Simulation summary

Calculations on CdZnTe₂ (I4̄2d) with r²SCAN+rVV10 yield a mean net atomic charge of Cd from Bader analysis of 0.60 e, a mean net atomic charge of Zn from Bader analysis of 0.61 e and a mean net atomic charge of Te from Bader analysis of -0.60 e. With r²SCAN, we obtain for Mn2Co4GaSi (R-3m) an average QTAIM atomic volume of Mn of 9.8 Å^3, an average QTAIM atomic volume of Co of 11.6 Å^3, an average QTAIM atomic volume of Ga of 11.5 Å^3 and an average QTAIM atomic volume of Si of 11.6 Å^3. Calculations on Li₄Pt₂AlGe (P4̄m2) with r²SCAN yield a plasma energy of 6.11 eV, a square root of the mean-square Fermi velocity of 7.85 ×10⁵ m/s, a resistivity–mean free path product (ρλ) of 10.8 ×10⁻¹⁶ Ω m², a plasma frequency along the direction where it is lowest of 5.37 eV, a maximum plasma frequency of 6.45 eV and a ρ × λ (best axis) of 9.69 ×10⁻¹⁶ Ω m². Calculations on Ag₂CuBr₂Cl (Cmc2₁) with r²SCAN+rVV10 yield an Ag-site V_zz of 7.21 ×10²¹ V/m², an asymmetry parameter of the electric field gradient at Ag of 0.26, a Cu-site V_zz of 4.81 ×10²¹ V/m², an asymmetry parameter of the electric field gradient at Cu of 0.69, an absolute value of the nuclear quadrupole coupling constant of copper of 25.6 MHz and a highest Cu NQR frequency of 13.8 MHz. Calculations on Nd₂Co₃Ga₉ (Cmcm) with r²SCAN yield a mean net atomic charge of Nd from Bader analysis of 1.37 e, a mean net atomic charge of Co from Bader analysis of -0.51 e and a mean net atomic charge of Ga from Bader analysis of -0.13 e. Calculations on Li₄CaB₁₀O₁₆(OH)₄ (Pnc2) with r²SCAN shifted to the HSE06 gap yield a n_∞ of 1.58, a high-frequency dielectric constant of 2.48, a refractive index n (λ = 589 nm) of 1.59, an optical birefringence (λ → ∞) of 0.029, a birefringence at 589 nm of 0.030 and an Abbe coefficient of 88. With r²SCAN+rVV10, we obtain for C20H11N3 (P-1) a conduction-band effective mass of 2.40 m₀. With r²SCAN+rVV10 shifted to the HSE06 gap, we obtain for C₃₂H₁₆Cl₂GeN₈ (P1̄) an index of refraction at 589 nm for light polarized 53° from the c-axis of 0.21, a refractive index at 589 nm for light polarized at 32° to b of 0.48 and a n (λ = 589 nm, E at 33° to a) of 1.63. With r²SCAN with spin–orbit coupling, we obtain for Sr₄NiTaO₈ (Cmmm) a spin magnetization of 0.06 T. With r²SCAN, we obtain for Ta₂Fe₃Al (P6₃/mmc) a Ta 5d projected DOS at the Fermi level (states/eV per Ta atom) of 0.70, a Fe 3d projected DOS at the Fermi level (states/eV per Fe atom) of 0.45 and an Al 3p projected DOS at the Fermi level (states/eV per Al atom) of 0.14. With r²SCAN+rVV10, we obtain for C₂₈H₃₀O₂S₂ (P1̄) a mean net atomic charge of C from Bader analysis of 0.05 e, a mean net atomic charge of H from Bader analysis of 0.01 e, a mean net atomic charge of O from Bader analysis of -1.18 e and a mean net atomic charge of S from Bader analysis of 0.28 e. Calculations on Ti₂RhPdCu₂Al₂ (P4̄m2) with r²SCAN yield a DOS at E_F of 0.64 per eV per atom. With r²SCAN+rVV10, we obtain for KLiPb₂Br₆ (R3) a shortest Li–Br bond length of 2.79 Å, a shortest Pb–Br bond length of 2.98 Å and a shortest K–Br bond length of 3.13 Å. Calculations on FeIr₂ (Cm) with r²SCAN (remark: metallic, and in good metals electrons carry most of the heat) yield a Pugh's ratio B/G of 2.00, a longitudinal sound velocity of 5.20 km s⁻¹, a transverse acoustic velocity of 2.85 km s⁻¹, a Debye sound velocity v_D of 3.17 km s⁻¹, a θ_D of 396 K and a minimum lattice thermal conductivity κ_min of 1.1 W/(m K). With r²SCAN+rVV10, we obtain for Cm₂BrCl₅ (Pm) a Br-site V_zz of -7.87 ×10²¹ V/m², an asymmetry parameter of the electric field gradient at Br of 0.74, an absolute value of the nuclear quadrupole coupling constant of bromine of 58.8 MHz and a highest Br NQR frequency of 32.0 MHz. With r²SCAN, we obtain for LaMg₇Zn₅ (Imm2) an ε″ (interband, 0.5 eV) of 88, an ε″ (interband, 0.75 eV) of 65, an ε″ (interband, 1 eV) of 52, an ε″ (interband, 1.25 eV) of 58, an ε″ (interband, 1.5 eV) of 54 and an ε″ (interband, 2 eV) of 25. Calculations on Ba₂CrSbO₆ (Fm3̄m) with r²SCAN+U yield a magnitude of the spin contribution to the chromium magnetic moment in the presence of SOC of 2.47 μB. Calculations on C4H8N2O (P21/c) with r²SCAN+rVV10 yield a C 2p orbital occupancy per atom of 2.7, a centroid of the occupied C 2p PDOS (E_VBM = 0) of -5.66 eV, a H 1s orbital occupancy per atom of 0.7, a centroid of the occupied H 1s PDOS (E_VBM = 0) of -5.75 eV, an O 2p orbital occupancy per atom of 4.7 and a centroid of the occupied O 2p PDOS (E_VBM = 0) of -3.22 eV. Calculations on Nd₃NiGa₁₀ (Pmmm) with r²SCAN (remark: metallic, and in good metals electrons carry most of the heat) yield a Pugh's ratio B/G of 1.46, a longitudinal sound velocity of 4.76 km s⁻¹, a transverse acoustic velocity of 2.85 km s⁻¹, a Debye sound velocity v_D of 3.15 km s⁻¹, a θ_D of 349 K and a minimum lattice thermal conductivity κ_min of 0.80 W/(m K). With r²SCAN+rVV10, we obtain for C₈H₉NO₅S (P1̄) an elastic modulus c45 of -2.2 GPa, an elastic modulus c46 of -0.6 GPa and an elastic modulus c56 of 0.9 GPa. Calculations on K₁₄In₄O₁₃ (P2₁/c) with HSE06 yield a calculated E_g of 3.31 eV. With r²SCAN, we obtain for La2MoO6 (C2/c) an O 2p orbital occupancy per atom of 4.7 and a centroid of the occupied O 2p PDOS (E_VBM = 0) of -2.30 eV. With r²SCAN+U, we obtain for CsK₂Fe₃(P₂O₇)₂Cl (P1̄) a Cs-site V_zz of 8.60 ×10²¹ V/m², an asymmetry parameter of the electric field gradient at Cs of 0.49, an absolute value of the nuclear quadrupole coupling constant of cesium of 0.713 MHz, a highest Cs NQR frequency of 0.149 MHz, a K-site V_zz of 1.67 ×10²¹ V/m² and an asymmetry parameter of the electric field gradient at K of 0.88. With r²SCAN, we obtain for CeAl2 (Fd-3m) a mean net atomic charge of Ce from Bader analysis of 1.04 e and a mean net atomic charge of Al from Bader analysis of -0.52 e. Calculations on ScZrPdAu (F4̄3m) with r²SCAN yield an ε″ (interband, 3 eV) of 6.5 and an ε″ (interband, 5 eV) of 10. With r²SCAN, we obtain for Ta₄WGeB₂ (I4/mcm) a bulk modulus of 266 GPa. With r²SCAN, we obtain for RhPd2Ag (P4/mmm) a ΔH_f of 0.03 eV per atom. With r²SCAN+rVV10 shifted to the HSE06 gap, we obtain for C₁₂H₂₈O₄P₂Se₄ (P1̄) a direct absorption edge (α = 1 μm⁻¹) of 3.56 eV, a calculated absorption threshold measured from the band-gap energy of 0.23 eV, a direct absorption edge (α = 10 μm⁻¹) of 3.58 eV, an absorption coefficient at 589 nm from direct transitions of 0.00 per μm and an ideal solar conversion efficiency of a 0.5 micron thick PV cell without phonon-assisted absorption of 1.1 %. Calculations on Rb2MgPu2S6 (C2/m) with r²SCAN+rVV10 yield a hole effective density of states (Nv) at 300 K of 9.3e+19 cm⁻³, an energy offset ΔE to the next same-spin valence band of 0.24 eV and a depth of the opposite-spin valence-band top below the VBM of 0.83 eV. With r²SCAN+rVV10, we obtain for NaYHgCl6 (P-31c) a Cl-site V_zz of -7.40 ×10²¹ V/m², an asymmetry parameter of the electric field gradient at Cl of 0.85, an absolute value of the nuclear quadrupole coupling constant of chlorine of 14.6 MHz and a highest Cl NQR frequency of 8.14 MHz. With r²SCAN with spin–orbit coupling, we obtain for Cs₂Au₂Se₃ (C2/c) a spin-splitting energy ΔE (VB) of 0.00 meV, a linear-in-k valence-band spin-splitting parameter of 0.00 eV Å, a conduction band spin-splitting energy of 0.00 meV and a spin-splitting parameter α of the conduction band of 0.00 eV Å. Calculations on KFeSeS (C2) with r²SCAN+rVV10 yield a Se-site V_zz of -11.5 ×10²¹ V/m², an asymmetry parameter of the electric field gradient at Se of 0.53, a S-site V_zz of -4.62 ×10²¹ V/m², an asymmetry parameter of the electric field gradient at S of 0.23, an absolute value of the nuclear quadrupole coupling constant of sulfur of 7.75 MHz and a highest S NQR frequency of 3.91 MHz.